Computed values

With r2SCAN, we obtain for CaLa2MnO6 (R-3) a formation energy per atom of -3.18 eV per atom.
Calculations on Pt5Ru (Cmmm) with LAK (remark: doubtful: it includes the strain energy of another functional's geometry) yield a formation energy per atom of 0.03 eV per atom.
With PBEsol, we obtain for PtCo5Ni4 (P3m1) a formation energy per atom of 0.05 eV per atom.
With LDA, we obtain for Ag6Si (P4/mmm) a formation energy per atom of 0.08 eV per atom.